We ran r²SCAN+rVV10 on the reaction Ru(EtCp)2 → Ru(EtCp)* + EtCp* (Ru(EtCp)2 = bis(ethylcyclopentadienyl)ruthenium) at a full inhibitor layer of aniline (bound by aniline → C6H6N* + H*; 2.7 per nm²), less one molecule per cell, on clean amorphous Al2O3 (1.11 nm² cell) (remark: not checked against measurements; one patch of a glass that a learned potential made) and found that its reaction energy (from the separated reactants to the adsorbed products) is 2.49 eV.